DFT results

Compound & System & Theory & Remark & Result \\
\hline
ionizing electron–B(NH2)3 collision producing B(NH2)2 + NH2⁺ + 2e in the gas phase & - & ωB97M-V//ωB97X-D3(BJ) & not checked against measurements & thermochemical onset at 0 K 16.53 eV \\
adsorbed NH2 on a bare monoclinic HfO2 (001) surface & molecularly adsorbed at 0.95 per nm² & r²SCAN+rVV10 & the surface is metastable, as it has a lower form & min. d(N–Hf), adsorbate N to surface Hf 2.31 Å; largest change in N-H bond length on adsorption -0.011 Å \\